DFT results

Crystal; System; Method; Remark; Result
fluorinated (111) facet of bixbyite Y2O3 carrying 3.1 F per square nanometre; ligand transfer F* + SiCl2(CH3)2 → Cl* + SiFCl(CH3)2, which hands Cl to a top Y atom (originally bonded to 3 O and 3 F), A = 1.94 nm² per surface cell; rev-vdW-DF2//r2SCAN+rVV10; not checked against measurements; "pre-reaction adsorption energy, negative for a bound state -0.68 eV; reaction energy from the separated reactants to the separated products -0.39 eV; ΔE_rxn (separated reactants → adsorbed products, before desorption) -1.11 eV; E_des of the gaseous product 0.72 eV"
Hf0.5Zr0.5O2:(Sc,F) in the polar Pca2₁ phase, 6.25% cation-site Sc and 3.12% anion-site F; unstressed, disorder represented by a single Hf15Zr15Sc2O62F2 quasirandom cell; HSE06; -; "mean static dielectric constant at fixed strain 22.1; static dielectric constant along the long a axis at fixed strain 19.3; strain-clamped static dielectric constant ε_bb 23.4; static k value along the polar c axis at fixed strain 23.5"
bare C54-TiSi2(001); "HfCl4 adsorbed on a full inhibitor layer of acetylacetone (enol) (bound by Hacac → C5H7O2* + H*; 2.6 per nm²), less one molecule per cell,, 1.57 nm² cell"; rev-vdW-DF2//r2SCAN+rVV10; "not checked against measurements; the slab has a lower form"; adsorption energy of the intact molecule, negative when bound -2.80 eV
unsupported 8-cation-layer (011) slab cleaved from ferroelectric o-ZrO2 (Pca21); polar axis c, in-plane lattice relaxed, with areas as cut, with 1 × (OH⁻ added on the positive face and H⁺ added on the negative face) per 38 Å² cell; r2SCAN+rVV10; "not checked against measurements; sensitive to the arrangement of H"; vacuum level (VL) offset of the +P face with respect to the −P face 0.85 eV